Simulation summary

Si-terminated C54-TiSi2(111) with one outermost-layer Si atom replaced by Sb, indexed with a < b < c | BEEF-vdW on rescaled rev-vdW-DF2 geometries (remark: the same calculation in rev-vdW-DF2 missed its lab check on pure metals; the clean surface is partly reconstructed) | formation energy of substitutional Sb at the Si site relative to SbH3(g) − 3/2 H2(g) and Si(s): -1.86 eV | impurity segregation energy, E(this site) − E(same site type 4.4 Å deep): -1.85 eV
one molybdenum atom incorporated on the cobalt sublattice of CoSi at 4.3 Å below the Co/Si-terminated (100) face | RPBE on rescaled rev-vdW-DF2 geometries (remark: the same calculation in rev-vdW-DF2 missed its lab check on pure metals; the clean slab may be magnetic) | ΔE for host + Mo(s) → host with Mo replacing one Co + Co(s, ferromagnetic): 1.75 eV
B in place of one Rh atom 5.2 Å below the Rh(110) surface, B relaxes off the site | BEEF-vdW on rescaled rev-vdW-DF2 geometries (remark: the same calculation in rev-vdW-DF2 missed its lab check on pure metals) | formation energy of substitutional B at the Rh site relative to BH3(g) − 3/2 H2(g) and Rh(s): 0.05 eV
Sn_Si defect 0.6 Å beneath the Ni-terminated (100) surface of δ-Ni2Si, off-site relaxation of Sn, indices for a cell with b < a < c | rev-vdW-DF2 (remark: this method missed its lab check on pure metals; the clean slab may be magnetic) | E_f(Sn_Si) with μ_Sn from solid α-Sn and μ_Si from solid Si: 0.35 eV
substitutional S at a top-layer Si site of the Si-terminated IrSi(011) surface, indices refer to a cell with b < a < c | BEEF-vdW on rescaled rev-vdW-DF2 geometries (remark: the same calculation in rev-vdW-DF2 missed its lab check on pure metals) | reaction energy for substituting S for Si, consuming H2S(g) and releasing H2(g) and Si(s): 0.14 eV
W substituting for one Si atom at a depth of 1.9 Å in Si-terminated PtSi(011), indices refer to a cell with b < a < c | RPBE on rescaled rev-vdW-DF2 geometries (remark: the same calculation in rev-vdW-DF2 missed its lab check on pure metals) | energy to replace one silicon atom with tungsten using the elemental solids as reservoirs: 2.91 eV | impurity segregation energy, E(this site) − E(same site type 5.1 Å deep): -0.56 eV
Cl substituting for one Ni atom at a depth of 4.3 Å in Al-terminated NiAl(100) | rev-vdW-DF2 (remark: this method missed its lab check on pure metals; the clean slab may be magnetic) | substitutional defect formation energy E_f (Cl source: gaseous HCl − ½ H2, Ni sink: ferromagnetic solid Ni): 3.90 eV
Ru substituting for one Si atom at a depth of 4.1 Å in Si-terminated NbSi2(10-12) | RPBE on rescaled rev-vdW-DF2 geometries (remark: the same calculation in rev-vdW-DF2 missed its lab check on pure metals) | energy to replace one silicon atom with ruthenium using the elemental solids as reservoirs: 1.78 eV
Cu in place of one Si atom in the top plane of the Mo/Si-terminated tetragonal MoSi2(110) surface | BEEF-vdW on rescaled rev-vdW-DF2 geometries (remark: the same calculation in rev-vdW-DF2 missed its lab check on pure metals) | energy to replace one silicon atom with copper using the elemental solids as reservoirs: 0.39 eV
substitutional Au on the Ni site in amorphous Ni50Zr50, sample mean, one value per site | PBEsol on r2SCAN geometries (remark: not checked against measurements; a learned potential made the glass; only 2 sites gave a value) | substitutional formation energy referenced to bulk Au and bulk Ni: -0.05 eV
Mo in place of one Al atom 2.2 Å below the Al/Ir-terminated IrAl(110) surface | BEEF-vdW on rescaled rev-vdW-DF2 geometries (remark: the same calculation in rev-vdW-DF2 missed its lab check on pure metals) | energy to replace one aluminum atom with molybdenum using the elemental solids as reservoirs: 2.57 eV | impurity segregation energy, E(this site) − E(same site type 4.4 Å deep): -0.85 eV
P_W in the outermost atomic layer of W(110) | r2SCAN+rVV10 on rescaled rev-vdW-DF2 geometries (remark: the same calculation in rev-vdW-DF2 missed its lab check on pure metals) | formation energy of substitutional P at the W site relative to PH3(g) − 3/2 H2(g) and W(s): -1.39 eV | impurity segregation energy, E(this site) − E(same site type 4.4 Å deep): -2.74 eV
O substituting for one Zr atom at a depth of 4.6 Å in Si-terminated ZrSi2(021), axes c < a < b, O relaxes off the site | rev-vdW-DF2 (remark: this method missed its lab check on pure metals) | reaction energy for substituting O for Zr, consuming H2O(g) and releasing H2(g) and Zr(s): 4.12 eV
Ge in place of one Ni atom 1.7 Å below the ferromagnetic Ni(100) surface | r2SCAN+rVV10 on rescaled rev-vdW-DF2 geometries (remark: the same calculation in rev-vdW-DF2 missed its lab check on pure metals) | ΔE for host + Ge(s) → host with Ge replacing one Ni + Ni(s, ferromagnetic): -0.68 eV | impurity segregation energy, E(this site) − E(same site type 5.2 Å deep): 0.15 eV
Ge substituting for one W atom at a depth of 1.2 Å in Si-terminated tetragonal WSi2(112), Ge moves off-site on relaxation | BEEF-vdW on rescaled rev-vdW-DF2 geometries (remark: the same calculation in rev-vdW-DF2 missed its lab check on pure metals; a host atom moved far off its site; metastable, as the impurity lies lower away from the site) | energy to replace one tungsten atom with germanium using the elemental solids as reservoirs: 2.66 eV | impurity segregation energy, E(this site) − E(same site type 5.1 Å deep): -1.45 eV
I substituting for one Si atom at a depth of 4.2 Å in Si-terminated TaSi2(10-12) | RPBE on rescaled rev-vdW-DF2 geometries (remark: the same calculation in rev-vdW-DF2 missed its lab check on pure metals) | formation energy of substitutional I on the Si site relative to HI(g) − 1/2 H2(g) and Si(s): 4.33 eV
substitutional Sb at a site 2.2 Å below the Nb(110) surface | r2SCAN+rVV10 on rescaled rev-vdW-DF2 geometries (remark: the same calculation in rev-vdW-DF2 missed its lab check on pure metals) | formation energy of substitutional Sb at the Nb site relative to SbH3(g) − 3/2 H2(g) and Nb(s): -2.01 eV | impurity segregation energy, E(this site) − E(same site type 4.6 Å deep): 0.52 eV
substitutional C at the Si site 3.3 Å below the Ni/Si-terminated NiSi(010) surface, indices refer to a cell with b < a < c | rev-vdW-DF2 (remark: this method missed its lab check on pure metals) | substitution energy of C for Si (C referenced to gas-phase CH4 minus 2 H2, Si to solid Si): 4.13 eV | impurity segregation energy, E(this site) − E(same site type 5.0 Å deep): 0.02 eV
substitutional Ga at a site 0.7 Å below the Mo(111) surface | BEEF-vdW on rescaled rev-vdW-DF2 geometries (remark: the same calculation in rev-vdW-DF2 missed its lab check on pure metals) | formation energy of substitutional Ga at the Mo site relative to GaH3(g) − 3/2 H2(g) and Mo(s): -2.12 eV | impurity segregation energy, E(this site) − E(same site type 5.2 Å deep): -1.11 eV
substitutional I at a site 4.5 Å below the Ti(0001) surface | RPBE on rescaled rev-vdW-DF2 geometries (remark: the same calculation in rev-vdW-DF2 missed its lab check on pure metals; magnetic, but relaxed without spin) | formation energy of substitutional I on the Ti site relative to HI(g) − 1/2 H2(g) and Ti(s): 1.08 eV
Ga_Ir in the outermost atomic layer of Ir(111) | BEEF-vdW on rescaled rev-vdW-DF2 geometries (remark: the same calculation in rev-vdW-DF2 missed its lab check on pure metals) | formation energy of substitutional Ga at the Ir site relative to GaH3(g) − 3/2 H2(g) and Ir(s): -2.56 eV | impurity segregation energy, E(this site) − E(same site type 4.4 Å deep): -1.04 eV
I_Al defect 5.5 Å beneath the Al-terminated (110) surface of γ-TiAl, Miller indices refer to the four-atom cell | BEEF-vdW on rescaled rev-vdW-DF2 geometries (remark: the same calculation in rev-vdW-DF2 missed its lab check on pure metals) | formation energy of substitutional I on the Al site relative to HI(g) − 1/2 H2(g) and Al(s): 2.64 eV
Ti in place of one Ru atom 4.2 Å below the Ru/Si-terminated CsCl-type RuSi(110) surface | BEEF-vdW on rescaled rev-vdW-DF2 geometries (remark: the same calculation in rev-vdW-DF2 missed its lab check on pure metals) | energy to replace one ruthenium atom with titanium using the elemental solids as reservoirs: 1.04 eV
substitutional Sc at a site 2.1 Å below the Ru(0001) surface | RPBE on rescaled rev-vdW-DF2 geometries (remark: the same calculation in rev-vdW-DF2 missed its lab check on pure metals) | energy to replace one ruthenium atom with scandium using the elemental solids as reservoirs: -0.48 eV | impurity segregation energy, E(this site) − E(same site type 4.2 Å deep): -0.39 eV